Computed values

1. α-cristobalite SiO2(101) with 4.9 single silanols per nm², reaction O-SiMe2(NMe2)* + O3 → O-SiMe(NMe2)(CH2-OOOH)* (oxidant's insertion; following O-H* + SiMe2(NMe2)2 → O-SiMe2(NMe2)* + HNMe2; the grafted Si is bonded to one O of the surface), 1.63 nm² cell: RPBE//r2SCAN+rVV10 (remark: not checked against measurements; an electron probably moves on adsorption; one determinant describes ozone poorly; the surface has already gained unpaired spins) transition-state energy relative to the adsorbed state 1.06 eV
2. Cl-covered Si(001)-2×1, reaction GeH4(g) + Cl* → H* + GeH3Cl(g) (exchange with a surface group; the two bonds swap partners) at a surface Si atom, surface supercell of 2.36 nm²: RPBE//r2SCAN+rVV10 (remark: not checked against measurements) transition-state energy relative to the adsorbed state 2.07 eV, TS energy vs. separated reactants 2.19 eV, reverse barrier from the adsorbed products 1.16 eV, effective energy barrier including the desorption step (largest climb from any state to any later state) 2.19 eV